Computed values

AgCl3 (R-3m) was studied in LDA (remark: doubtful: it relaxed to a cell whose proportions differ from the given one's by over 8%), where its energy of formation equals -0.39 eV/atom. MgZnHf4In6 (C2/m) was studied in LDA (remark: doubtful: it includes the strain energy of another functional's geometry), where its energy of formation equals -0.22 eV/atom. Ba2Sr2Ti2Te7Se (P1) was studied in AM05 (remark: doubtful: it includes the strain energy of another functional's geometry), where its energy of formation equals -1.26 eV/atom. Within r2SCAN, Ba3CdO4 (Cmmm) is found to have an energy of formation of -2.29 eV/atom. Cs2ZnCl3F2 (Amm2) was studied in PBEsol, where its energy of formation equals -1.78 eV/atom. MoNb3C2N2 (P3m1) was studied in BEEF-vdW, where its energy of formation equals -0.60 eV/atom. HfSn3O8 (Pmmm) was studied in r2SCAN, where its energy of formation equals -2.34 eV/atom. Al2GaSb3 (R3) was studied in rev-vdW-DF2 (remark: doubtful: it includes the strain energy of another functional's geometry), where its energy of formation equals -0.14 eV/atom. ordered W0.5Mo0.5Rh (P4/mmm) was studied in HSE06 (remark: doubtful: it includes the strain energy of another functional's geometry), where its energy of formation equals -0.23 eV/atom. Within PET-OMAD-S (machine-learned potential), CsCdP (P63/mmc) is found to have an energy of formation of -0.34 eV/atom. Within r2SCAN, TiCuAl2 (P4/mmm) is found to have an energy of formation of -0.42 eV/atom. HfRu2In (Fm-3m) was studied in HSE06 (remark: doubtful: it includes the strain energy of another functional's geometry), where its energy of formation equals -0.60 eV/atom.